Computed values

With r2SCAN+rVV10, we obtain for aniline adsorbed on amorphous SiO2 with 2.1 OSiMe3 and 2.1 OH per nm² (coverage 0.69 per nm², intact) (remark: not checked against measurements; distant slab atoms move, so it may depend on the cell's size; one small patch, and a learned potential made the glass; the surface is metastable, as it has a lower form) an adsorption energy E_ads (negative = exothermic) of -0.82 eV. With ωB97M-V//r2SCAN+rVV10, we obtain for adsorbed AlCl3 on a bare β-Si3N4 (0001) surface (intact molecule, surface coverage 0.67 nm^-2) (remark: not checked against measurements; counts from the monomer, though the vapour can be largely dimers; the surface is metastable, as it has a lower form; at best metastable, as a reacted form is lower in r2SCAN+rVV10) an adsorption energy E_ads (negative = exothermic) of -4.28 eV. With r2SCAN+rVV10//rev-vdW-DF2, we obtain for adsorbed H2 on Cu(111) (remark: the same calculation in rev-vdW-DF2 missed its lab check) an E_ads (negative if bound) of -0.05 eV. Calculations on SiMe3(OMe) adsorbed on bare α-Al2O3(0001) (coverage 0.73 per nm², intact) with RPBE-D3//r2SCAN+rVV10 (remark: not checked against measurements; at best metastable, as a reacted form is lower in r2SCAN+rVV10) yield an adsorption energy E_ads (negative = exothermic) of -1.84 eV. Calculations on SiH(NMe2)3 adsorbed on amorphous HfO2 with 6.7 OH per nm² (intact molecule, surface coverage 0.84 nm^-2) with HSE06-D3//r2SCAN+rVV10 (remark: not checked against measurements; one small patch, and a learned potential made the glass) yield an adsorption energy E_ads (negative = exothermic) of -1.42 eV. Calculations on SiH4 adsorbed on Si(100)-(2×1), with one F on each dimer atom (coverage 0.85 per nm², intact) with HSE06-D3//r2SCAN+rVV10 (remark: not checked against measurements) yield an adsorption energy E_ads (negative = exothermic) of -0.27 eV. With vdW-DF2, we obtain for pyridine adsorbed on bare RuAl(110) (intact molecule, surface coverage 1.00 nm^-2) (remark: the same calculation in r2SCAN+rVV10 missed its lab check) an adsorption energy E_ads (negative = exothermic) of -0.46 eV. Calculations on TiCl4 on the fluorinated (001) surface of monoclinic ZrO2 carrying 7.5 bridging F atoms per nm² (intact molecule, surface coverage 0.93 nm^-2) with rev-vdW-DF2//r2SCAN+rVV10 (remark: not checked against measurements) yield an adsorption energy E_ads (negative = exothermic) of -1.56 eV.